Computed values

With r²SCAN, we obtain for a Zn atom (bonded to 4 O; 2.43 Å from the defect) at interstitial H (charge -1; as a hydroxyl; nearest metals Zn at 2.4 Å, Zn at 2.4 Å, Zn at 2.5 Å, Zn at 2.5 Å and Ga at 2.6 Å) in low-density a-InGaZnO4 model with ρ = 4.75 g·cm⁻³ (remark: such values missed their lab check; a learned potential made the glass; it may ionize in a larger cell; metals trap two of the electrons, and in HSE06 such forms are almost never as stable as charge +1) a C_Q(⁶⁷Zn) of -20.4 MHz and an EFG asymmetry parameter η of 0.25.
With r²SCAN, we obtain for a Zn atom (bonded to 4 O; to 5 O without the defect; 3.80 Å from the defect) at an O vacancy holding one H (charge +1; as H on metal; the missing O was bonded to 1 In, 1 Ga and 2 Zn; nearest metals Zn at 1.9 Å, Ga at 1.9 Å, In at 2.2 Å, Zn at 2.4 Å and In at 3.4 Å) in amorphous multicomponent oxide with In, Ga and Zn cations in a mole ratio of 1:1:2 (remark: such values missed their lab check; a learned potential made the glass) a C_Q(⁶⁷Zn) of -15.9 MHz and an EFG asymmetry parameter η of 0.86.
Calculations on a Zn atom (bonded to 5 O at 1.92 to 2.27 Å) in amorphous In-Ga-Zn oxide (In:Ga:Zn = 1:1:4) (defect-free, quenched sample 3) with r2SCAN with semicore states (remark: such values missed their lab check; a learned potential made the glass) yield a C_Q(⁶⁷Zn) of -16.3 MHz.
Calculations on a Zn atom (bonded to 3 O and 1 H; to 4 O without the defect; 1.78 Å from the defect) at an O vacancy holding one H (charge +1; as H on metal; the missing O was bonded to 2 Ga and 1 Zn; nearest metals Ga at 1.9 Å, Zn at 1.9 Å, Ga at 2.4 Å, Ga at 2.4 Å and Ga at 3.4 Å) in amorphous multicomponent oxide with In, Ga and Zn cations in a mole ratio of 2:1:1 with LAK on r2SCAN geometries (remark: such values missed their lab check; a learned potential made the glass; the sign means little, as η is near 1) yield a C_Q(⁶⁷Zn) of -17.4 MHz.
With LAK on r2SCAN geometries, we obtain for a Zn atom (bonded to 4 O; 2.45 Å from the defect) at an O vacancy holding two H (charge +2; as one H on metal and a hydroxyl; the missing O was bonded to 3 In and 1 Zn; nearest metals Zn at 2.1 Å, In at 2.1 Å, In at 2.2 Å, In at 2.7 Å and Zn at 2.8 Å) in amorphous oxide of In and Zn in the atomic ratio 1:3 (remark: such values missed their lab check; a learned potential made the glass) a C_Q(⁶⁷Zn) of 25.8 MHz.
Calculations on a Zn atom (bonded to 4 O; to 5 O without the defect; 3.78 Å from the defect) at interstitial H (charge -1; as a hydroxyl; nearest metals Zn at 2.5 Å, In at 2.7 Å, Ga at 2.7 Å, Ga at 2.9 Å and Ga at 3.0 Å) in amorphous In-Ga-Zn oxide (In:Ga:Zn = 2:1:2) with HSE06 on r2SCAN geometries (remark: such values missed their lab check; a learned potential made the glass; it may ionize in a larger cell; metals trap two of the electrons, and in HSE06 such forms are almost never as stable as charge +1; includes a lasting rearrangement of the glass) yield a C_Q(⁶⁷Zn) of 30.8 MHz.
Calculations on a Zn atom (bonded to 5 O; to 4 O without the defect; 2.11 Å from the defect) at an O vacancy holding one H (charge +1; as H on metal; the missing O was bonded to 1 In and 3 Zn; nearest metals Zn at 1.9 Å, Zn at 2.0 Å, Zn at 2.1 Å, Zn at 2.7 Å and In at 3.0 Å) in amorphous In-Zn oxide (In:Zn = 1:1) with LAK on r2SCAN geometries (remark: such values missed their lab check; a learned potential made the glass; includes a lasting rearrangement of the glass) yield a C_Q(⁶⁷Zn) of 35.8 MHz.
Calculations on a Zn atom (bonded to 4 O; 3.33 Å from the defect) at an O vacancy holding one H (charge -1; as H on metal; the missing O was bonded to 1 Ga and 3 Zn; nearest metals Zn at 1.5 Å, Zn at 1.6 Å, Zn at 1.8 Å, Zn at 2.0 Å and Zn at 3.3 Å) in amorphous oxide of Ga and Zn in the atomic ratio 1:2 with HSE06 on r2SCAN geometries (remark: such values missed their lab check; a learned potential made the glass; metals trap two of the electrons, and in HSE06 such forms are almost never as stable as charge +1) yield a C_Q(⁶⁷Zn) of 12.4 MHz.
Calculations on a Zn atom (bonded to 4 O; 3.25 Å from the defect) at interstitial H (charge +1; as a hydroxyl; nearest metals Ga at 2.3 Å, Zn at 2.5 Å, In at 2.6 Å, In at 2.9 Å and Ga at 2.9 Å) in amorphous multicomponent oxide with In, Ga and Zn cations in a mole ratio of 1:3:6 with r²SCAN (remark: such values missed their lab check; a learned potential made the glass) yield a C_Q(⁶⁷Zn) of 28.3 MHz and an EFG asymmetry parameter η of 0.31.
With LAK on r2SCAN geometries, we obtain for a Zn atom (bonded to 4 O; 2.95 Å from the defect) at interstitial H (charge -1; as H on metal; nearest metals In at 1.9 Å, In at 2.3 Å, Zn at 2.6 Å, Zn at 2.9 Å and In at 3.2 Å) in amorphous In-Zn oxide (In:Zn = 5:1) (remark: such values missed their lab check; a learned potential made the glass; usually not the lowest form at this charge) a C_Q(⁶⁷Zn) of 25.7 MHz.
With r²SCAN, we obtain for a Zn atom (bonded to 4 O; 3.63 Å from the defect) at an O vacancy holding two H (charge 0; as two H on metals; the missing O was bonded to 3 In and 1 Ga; nearest metals Ga at 1.9 Å, In at 2.3 Å, In at 2.3 Å, In at 2.4 Å and In at 3.5 Å) in amorphous multicomponent oxide with In, Ga and Zn cations in a mole ratio of 5:1:3 (remark: such values missed their lab check; a learned potential made the glass) a C_Q(⁶⁷Zn) of 31.0 MHz and an EFG asymmetry parameter η of 0.55.
With LAK on r2SCAN geometries, we obtain for a Zn atom (bonded to 4 O at 1.91 to 2.03 Å) in amorphous In-Ga-Zn oxide (In:Ga:Zn = 1:3:2) (defect-free, quenched sample 7) (remark: such values missed their lab check; a learned potential made the glass) a C_Q(⁶⁷Zn) of -15.7 MHz.
With LAK on r2SCAN geometries, we obtain for a Zn atom (bonded to 4 O at 1.88 to 2.11 Å) in amorphous oxide of Ga and Zn in the atomic ratio 5:1 (pristine, quenched model 2) (remark: such values missed their lab check; a learned potential made the glass) a C_Q(⁶⁷Zn) of 40.9 MHz.
Calculations on a Zn atom (bonded to 4 O at 1.93 to 2.06 Å) in amorphous multicomponent oxide with In, Ga and Zn cations in a mole ratio of 3:1:1 (pristine, quenched model 2) with HSE06 on r2SCAN geometries (remark: such values missed their lab check; a learned potential made the glass) yield a C_Q(⁶⁷Zn) of 22.3 MHz.
Calculations on a Zn atom (bonded to 4 O at 1.92 to 2.02 Å) in amorphous oxide of In and Zn in the atomic ratio 1:5 (pristine, quenched model 2) with r2SCAN with semicore states (remark: such values missed their lab check; a learned potential made the glass) yield a C_Q(⁶⁷Zn) of 14.6 MHz.
With LAK on r2SCAN geometries, we obtain for a Zn atom (bonded to 4 O at 1.93 to 2.00 Å) (the higher in coupling of 2 such) in amorphous multicomponent oxide with In, Ga and Zn cations in a mole ratio of 4:2:3 (pristine, quenched model 3) (remark: such values missed their lab check; a learned potential made the glass) a C_Q(⁶⁷Zn) of 13.2 MHz.